Computed values

near-interface V_O–N complex for a-Al2O3 on ZnO(11-20), distance from interface 1 into the amorphous Al2O3: 0.5 Å by HISS (remark: one site in one model; a metastable level in HSE06; the defect moves or rebonds away from this site; includes a wider rearrangement of the stack; the same calculation in HSE06 missed its lab check) → transition level above valence band of ZnO (+5/+4) 1.35 eV
missing nitrogen atom near the interface of Al0.5Ga0.5N coherently grown on GaN(0001), depth 4.2 Å in GaN, interface 1 = Ga-polar (0001) GaN meeting Al0.5Ga0.5N, 4 Ga nearest neighbours by HSE (remark: one site in one model) → net spin moment (charge state +1) 0.00 μB, shortest distance across the vacancy, Ga-Ga (charge state +1) 3.19 Å
the reaction CH3F* → CH3* + F* on Al/Cu-terminated η2-CuAl(001) (axes b < c < a) by optB88-vdW//rev-vdW-DF2 (remark: the same calculation in rev-vdW-DF2 missed its lab check) → activation barrier from the adsorbed reactant 0.33 eV, energy of the transition state relative to the gas-phase reactant -0.10 eV
adsorbed Al(CH3)2Cl on NiAl(110) (mixed Al/Ni termination, Cl precoverage 7.5 nm⁻²), 0.94 nm² of surface per periodic cell by rev-vdW-DF2 (remark: this method missed its lab check on clean surfaces; the layer rearranges into a higher form than its reference, and a lower one may exist; an adsorbed state may be short-lived) → adsorption energy (negative if bound) -0.24 eV, change in adsorption energy from the clean surface (positive if weaker) 0.92 eV
indium zinc oxide (amorphous, 2 In per 1 Zn), O atom (neighbours Zn at 1.97 Å (which has 4 O), In at 2.02 Å (5 O), Zn at 2.04 Å (5 O); 3.74 Å from the defect) at an O vacancy (charge 0; the missing O was bonded to 1 In and 3 Zn; nearest metals Zn at 1.9 Å, In at 2.2 Å, Zn at 2.3 Å, Zn at 2.3 Å and In at 3.3 Å), broadening = 1 eV, energy calibrated to expt. ZnO peak by LAK with a full core hole on r2SCAN geometries (remark: not checked against measurements; a learned potential made the glass; includes a lasting rearrangement of the glass) → peak cross-section of the O K-edge absorption (1st of 3 peaks) 0.77 Mb, peak cross-section of the O K-edge absorption (2nd of 3 peaks) 0.85 Mb, peak cross-section of the O K-edge absorption (3rd of 3 peaks) 0.52 Mb
freestanding Hf0.5Zr0.5O2 membrane with (111) faces and 6 cation layers, derived from the monoclinic P21/c polymorph, Hf and Zr in alternate planes, bare, doped with 1 Ti for Hf per 49 Å² cell, dopants in the middle layers by r2SCAN on r2SCAN+rVV10 geometries (remark: not checked against measurements) → solution energy (taking up rutile TiO2 and giving off monoclinic HfO2) 0.327 eV per Ti, magnitude of the change on doping in the vacuum-level step 0.21 eV
α-quartz SiO2(0001) with 9.7 geminal silanols per nm², then OH replaced by Cl at 0.7 per nm², recoil ejection of SiCl(OH) from the surface, SiCl(OH) with 2 Si-O bonds to the surface given a translational kick straight out along the normal, its Si starting 1.60 Å under the highest atom, in a 1.44 nm² cell at 0 K by r2SCAN molecular dynamics (remark: not checked against measurements; a weaker kick already tears the group apart; the threshold for a recoil of one of its atoms alone could be quite different) → threshold recoil energy (at which the Si leaves as SiO(OH)) 21.3 eV
zircon-type O4SiZr, P_Si-P_Si pair, q = 0 by r²SCAN (remark: such values missed their lab check) → initial-state O 1s binding-energy shift from the perfect crystal (mean over 2 atoms 1.5 Å from the defect's centre) 0.48 eV, initial-state O 1s binding-energy shift from the perfect crystal (one atom 2.0 Å from the defect's centre) -1.47 eV, initial-state O 1s binding-energy shift from the perfect crystal (one atom 2.3 Å from the defect's centre) 0.97 eV, initial-state O 1s binding-energy shift from the perfect crystal (one atom 2.6 Å from the defect's centre) 0.62 eV, initial-state O 1s binding-energy shift from the perfect crystal (mean over 2 atoms 2.8 Å from the defect's centre) 0.79 eV, initial-state O 1s binding-energy shift from the perfect crystal (one atom 3.6 Å from the defect's centre) -0.01 eV
bare NiSi(010), in the setting Pnma, whose b is the shortest axis, O atom (bonded to C; O-C 1.16 Å; one of 3 alike) of intact adsorbed Ni(CO)4, coverage 0.89 per nm² by r2SCAN ΔSCF on r2SCAN+rVV10 geometries (remark: its lab check passed, but had no case like this; the thin slab distorts; the surface is metastable, as it has a lower form; partly dissociated, with a bond stretched by over 18%; at best metastable, as a reacted form is lower) → core-level O 1s binding energy (from the Fermi level, calibrated to one measured line) 531.95 eV
adsorbate-free Co(0001) surface, ordered monolayer of the thiol C6H5F9S (R-SH → RS* + ½ H2, R = 1H,1H,2H,2H-perfluorohexyl), areal density 3.17 nm⁻², 1-molecule supercell by optB88-vdW on rev-vdW-DF2 geometries (remark: not checked against measurements) → reaction energy per molecule (from the uncoated surface and the gas, negative if favourable) -2.28 eV
reaction Mo((CH3)3CN)2(NH)* → Mo((CH3)3CNH)((CH3)3CN)N* on Mo/N-terminated β-Mo2N(001) by harmonic transition-state theory on RPBE//rev-vdW-DF2 → log10 of the forward rate constant in s⁻¹ (200 °C) -1.7, log10 of the forward rate constant in s⁻¹ (300 °C) 0.9, log10 of the forward rate constant in s⁻¹ (400 °C) 2.8, log10 of the backward rate constant in s⁻¹ (300 °C) 1.1
m-HfO2(010) between Mo(110) electrodes, interstitial O (1.5 Å outside the electrode's outer plane; nearest its centre are O at 0.0 Å, Hf at 2.1 Å and Mo at 2.2 Å) in a stack by PBEsol on r2SCAN geometries (remark: atoms' shifts narrowly missed their lab check; one small model of the interface) → initial-state Hf 4f binding-energy shift caused by the defect (one atom 2.1 Å from the defect's centre) -0.06 eV, initial-state Mo 3d binding-energy shift caused by the defect (one atom 2.2 Å from the defect's centre) 0.20 eV, initial-state Mo 3d binding-energy shift caused by the defect (mean over 2 atoms 2.3 Å from the defect's centre) 0.25 eV, initial-state Hf 4f binding-energy shift caused by the defect (one atom 2.3 Å from the defect's centre) 0.13 eV, initial-state O 1s binding-energy shift caused by the defect (one atom 2.6 Å from the defect's centre) -0.19 eV, initial-state O 1s binding-energy shift caused by the defect (one atom 2.7 Å from the defect's centre) -0.17 eV
Ba- and Ta-codoped o-ZrO2 (Pca2₁), Ba at 3.12% and Ta at 6.25% of the cation sublattice, stress-free, single Zr29Ta2BaO64 special quasirandom structure, collective polarization reversal through the Pbcm intermediate with oxygen crossing the cation planes by r2SCAN+rVV10 → mean travel of the anions relative to the cations 0.696 Å, effective charge of an anion over its travel -2.03 e
all-amorphous ZrO2-on-Al2O3 stack, O atom (bonded to 4 Zr at 2.19 to 2.36 Å; 4.5 Å from the defect's centre; 5.4 Å into the amorphous ZrO2 from the other interface) at an O vacancy (charge +2; 5.6 Å into the amorphous ZrO2 from the interface) in a stack by PBEsol ΔSCF on HSE06 geometries (remark: atoms' shifts narrowly missed their lab check; one small model of the interface; includes a wider rearrangement of the stack) → core-level O 1s binding-energy shift (relative to the same atom without the defect) 0.28 eV, initial-state part of the O 1s shift (relative to the same atom without the defect) 0.23 eV, final-state (screening) part of the O 1s shift (relative to the same atom without the defect) 0.05 eV
wurtzite AlN [P63mc], Ga_Al-Y_Al pair, q = 0 by r²SCAN (remark: such values missed their lab check) → initial-state N 1s binding-energy shift from the perfect crystal (one atom 1.3 Å from the defect's centre) -0.11 eV, initial-state N 1s binding-energy shift from the perfect crystal (one atom 2.2 Å from the defect's centre) -0.50 eV, initial-state N 1s binding-energy shift from the perfect crystal (mean over 2 atoms 2.5 Å from the defect's centre) 0.26 eV, initial-state N 1s binding-energy shift from the perfect crystal (mean over 2 atoms 3.3 Å from the defect's centre) -0.50 eV, initial-state N 1s binding-energy shift from the perfect crystal (one atom 3.4 Å from the defect's centre) 0.13 eV, initial-state N 1s binding-energy shift from the perfect crystal (one atom 4.3 Å from the defect's centre) 0.44 eV
reaction Rh(acac)(cod)* → Rh(cod)* + acac* on Rh(111) precovered with 23.5 B per nm², 1.57 nm² cell, acac: acetylacetonate, cod: 1,5-cyclooctadiene by RPBE//rev-vdW-DF2 (remark: the layer has a lower arrangement that the search missed; the barrier may be far too high, as the path may not begin at the reactant's lowest pose; the saddle has no imaginary mode on a rigid slab; the surface itself rearranges; the search may have missed a lower arrangement of the layer; DFT didn't follow the whole path; the saddle is mainly another motion than the bond's breaking) → energy of the transition state relative to the gas-phase reactant 0.20 eV
cubic AlOs [Pm-3m], suspended 0.57 nm diameter [110]-oriented nanowire, wire stoichiometry Al4Os4, 8 atoms in the 1D unit cell, temperature 300 K, axial current flow by r²SCAN (remark: not checked against measurements; partly reconstructed from the ideal cut; gapped, so only thermal carriers conduct and the value is very unsure) → ballistic conductance 0.407 G₀, ballistic conductance per cross-sectional area 0.124 ×10¹⁵ S/m², ratio to the bulk's ballistic conductance per area 0.0913, ratio to the bulk's conductivity (at the same constant relaxation time) 0.0362
gaseous Ta(NH2)5, name: pentaamidotantalum by binary-encounter-Bethe (BEB) theory on G0W0 levels//ωB97X-D3(BJ) (remark: not checked against measurements) → total electron-impact ionization cross section at 10 eV 0.475 Å², total electron-impact ionization cross section at 12 eV 1.90 Å², total electron-impact ionization cross section at 15 eV 4.38 Å², total electron-impact ionization cross section at 20 eV 8.89 Å², total electron-impact ionization cross section at 30 eV 14.8 Å², total electron-impact ionization cross section at 50 eV 19.6 Å²
amorphous In-Ga-Zn-O (In:Ga:Zn = 1:4:1), Zn atom (bonded to 4 O; 2.56 Å from the defect) at an O vacancy holding two H (charge +2; as one H on metal and a hydroxyl; the missing O was bonded to 2 Ga and 1 Zn; nearest metals Ga at 1.8 Å, Ga at 1.9 Å, Zn at 2.6 Å, Ga at 2.9 Å and Ga at 3.7 Å) by HSE06 on r2SCAN geometries (remark: such values missed their lab check; a learned potential made the glass) → quadrupole coupling C_Q of ⁶⁷Zn 26.6 MHz
cubic Mo3Si [Pm-3n], added Mo atom, kick-out configuration on an Si site by r²SCAN → relaxation volume (216-site supercell) 26.1 Å³, distance from the defect atom to the nearest Si atom 2.41 Å
a single Zn adatom on bare GaAs(110), unreacted with the surface by rev-vdW-DF2 (remark: the same calculation in r2SCAN+rVV10 missed its lab check) → binding energy against the free atom (positive if bound) 0.67 eV
reaction of HCl with Hf(OH)3(OHfF3) in water to give HfF3Cl and Hf(OH)4, undissociated solutes at 1 mol L⁻¹ in pure water, no explicit solvent molecules by PBE0-D3(BJ)/SMD//B3LYP-D4 (remark: checked against only a few measurements) → Gibbs energy of reaction at 25 °C -5.7 kJ/mol
amorphous Ga-Zn oxide (Ga:Zn = 1:1), Ga atom (bonded to 4 O; 3.24 Å from the defect) at an O vacancy holding one H (charge +1; as H on metal; the missing O was bonded to 1 Ga and 2 Zn; nearest metals Zn at 2.0 Å, Ga at 2.1 Å, Zn at 2.3 Å, Ga at 2.9 Å and Ga at 3.2 Å) by HSE06 on r2SCAN geometries (remark: such values missed their lab check; a learned potential made the glass; the sign means little, as η is near 1) → quadrupole coupling C_Q of ⁷¹Ga -12.4 MHz
monoclinic (P21/c) Hf0.25Zr0.75O2 with Mg on 6.25% of the cation sites and compensating vacancies on 3.12% of the O sites, stress-free, one quasi-random Zr23Hf7Mg2O62 cell by r2SCAN+rVV10 (remark: not checked against measurements) → Hill bulk modulus 200 GPa, Hill shear modulus 91 GPa
ligand redistribution Nb(CH3)Cl4(g) + Al(CH3)3(g) → Nb(CH3)2Cl3(g) + Al(CH3)2Cl(g) by ωB97M-V//ωB97X-D3(BJ) (remark: not checked against measurements) → reaction enthalpy at 298 K -47.0 kJ/mol, Gibbs energy of reaction at 100 °C and 1 bar -47.8 kJ/mol, Gibbs energy of reaction at 200 °C and 1 bar -48.7 kJ/mol, Gibbs energy of reaction at 300 °C and 1 bar -49.7 kJ/mol, Gibbs energy of reaction at 400 °C and 1 bar -50.8 kJ/mol
ordered Hf0.5Zr0.5O2 [P21], Zn_Zr center, alloy with an ordered atomic arrangement by DD-RSH-CAM → distance from the Zn atom to its nearest neighbour, O (charge 0) 1.95 Å, displacement of the Zn atom from the lattice site (charge 0) 0.33 Å, distance from the Zn atom to its nearest neighbour, O (charge -2) 2.01 Å, displacement of the Zn atom from the lattice site (charge -2) 0.20 Å
4H-SiC [P63mc], O on C's site, 4H polytype, hexagonal (h) C site, neutral, O relaxed off the site by r2SCAN + T-matrix (remark: not checked against measurements; rough, as a distortion around the defect is nearly unstable) → lowest resonant phonon-scattering frequency (sharp or broad, from the scattering phase shifts) 2.8 THz
cubic NZr [Fm-3m], Hf_Zr center by PBEsol on r2SCAN geometries (remark: not checked against measurements) → solution energy (against bulk Hf and bulk Zr) 0.09 eV
an As vacancy near the interface of pseudomorphic Al0.25Ga0.75As on GaAs(001), 7.8 Å into the Al0.25Ga0.75As from interface 2, at a site bonded to 1 Al + 3 Ga by HISS (remark: one site in one model; shallow levels aren't counted) → stable charge with the Fermi level at the VBM of GaAs 3 e, stable charge with the Fermi level at the CBM of GaAs -3 e
hydroxylated (0001) slab of wurtzite ZnO (bridging OH: 5.6 nm⁻²), surface Zn atom (bonded to 4 O; 1.3 Å below the adsorbate-free surface's top heavy atom; one of 3 alike) beside reacted AlEt3 (split into C4H10Al (on O) and C2H5 (on Zn)), θ = 0.92 nm⁻² by PBEsol ΔSCF on r2SCAN+rVV10 geometries (remark: its lab check passed, but had no case like this; the slab has an unscreened polarization field; the slab's own field lowers the top's lines by roughly 0.2 eV against the substrate's; other products may be lower) → core-level Zn 2p3/2 binding-energy shift (relative to the substrate's own line) 0.33 eV
a single W adatom on two layers of pseudomorphic Ag on Mo(110) by GGA-PBEsol (remark: the same calculation in r2SCAN+rVV10 missed its lab check on metal adatoms; the adatom is metastable, as it's lower once it enters or rearranges the surface; the added element's arrangement is assumed) → adsorption energy from the free atom (negative if bound) -3.164 eV
Ru(dmbd)(CO)3 adsorbed on Al-terminated RuAl(100) precovered with 1.2 dmbd per nm², 1.61 nm² cell, dmbd: 2,3-dimethylbutadiene by r2SCAN+rVV10//rev-vdW-DF2 (remark: the same calculation in rev-vdW-DF2 missed its lab check on clean surfaces; it binds differently on the clean surface) → change in adsorption energy from the clean surface (positive if weaker) -0.08 eV